DFT results

## V₆Ni₁₆Si₇ G-phase
r²SCAN results
shear modulus: 107 GPa
Young's modulus: 272 GPa

## CsTi₉AlSn₂Bi₄ (space group P6̄m2)
r²SCAN+rVV10 results
shear modulus: 20 GPa
Young's modulus: 51 GPa

## rutile MnO₂
r²SCAN+U results
shear modulus: 118 GPa
Young's modulus: 306 GPa

## SiPSe (space group Pnna)
r²SCAN+rVV10 results
shear modulus: 20 GPa
Young's modulus: 49 GPa

## Zr₃Co₅Si (space group P3̄m1)
GGA-PBEsol results
shear modulus: 100 GPa
Young's modulus: 257 GPa

## Li5AlO4 (space group Pmmn)
r²SCAN results
shear modulus: 56 GPa
Young's modulus: 139 GPa

## In₃₁NbSe₃₂ (space group R3m)
r²SCAN+rVV10 results
shear modulus: 17 GPa
Young's modulus: 43 GPa

## LaInS₃ (space group Pnma)
r²SCAN results
shear modulus: 27 GPa
Young's modulus: 71 GPa

## Ag₄Hg₄V₃O₁₂(PO₄) (space group C2)
r²SCAN results
shear modulus: 12 GPa
Young's modulus: 35 GPa

## InAs₃O₉ (space group Pna2₁)
r²SCAN results
shear modulus: 20 GPa
Young's modulus: 50 GPa

## ordered Ge₀.₇₅Si₀.₂₅O₂ (space group I4̄2m)
r²SCAN results
shear modulus: 45 GPa
Young's modulus: 110 GPa

## TiSnMoO₇ (space group P2₁/m)
r²SCAN+rVV10 results
shear modulus: 52 GPa
Young's modulus: 132 GPa

## KTlBa₅Nb₈O₂₆ (space group C2/m)
r²SCAN results
shear modulus: 34 GPa
Young's modulus: 85 GPa

## Hf₁₀Ga₃PbSnC₆ (space group P3m1)
r²SCAN results
shear modulus: 101 GPa
Young's modulus: 243 GPa

## Mn₅FeCr₆N₁₂ (space group P4/mmm)
r²SCAN results
shear modulus: 154 GPa
Young's modulus: 383 GPa

## Na₃ScCl₆ (space group P1)
r²SCAN+rVV10 results
shear modulus: 10 GPa
Young's modulus: 25 GPa